crystal	space group	system	theory	remark	result
Ca4Pd2Au	R-3m	-	HSE12s	-	DOS near EF (about ±0.4 eV) 0.408 states/eV per atom
B5P2As2Sb	Imm2	Ga-on-B substitution (next to 2 As and 2 Sb), substituted fraction x = 1/25	HSE06	doubtful: it includes the strain energy of another functional's geometry	ΔE_sub 1.38 eV
CaPd2GaGe	P4/nmm	-	PET-OMAD-S (machine-learned potential)	-	formation enthalpy -0.75 eV/atom
InGa2Al5N8	P3m1	neutral vacancy on the N sublattice (site 7 of 8), relative to the pure elements, supercell of 64 atoms	HSE06	doubtful: it includes the strain energy of another functional's geometry	E_form 4.97 eV
ZrRhAs(010) slab	Pnma	3.9 Å thin film	MACE-MPA-0 (machine-learned potential)	-	surface formation energy 1.56 J m⁻²
In2Cu2Sn	C2/c	(001) surface, 8.6 Å film	HSE06	-	E_vac − EF 3.97 eV
InAl7P2As6	Pm	Ga substituting for Al (site 6 of 7), 1 in 14	HSE06	-	calculated width of the largest electronic gap close to EF 2.096 eV; calculated energy separation between the highest filled and lowest empty states 2.096 eV
NbMo3(110) slab	Fm-3m	11.2 Å thin film	HSE06	doubtful: it includes the strain energy of another functional's geometry	surface formation energy 3.14 J m⁻²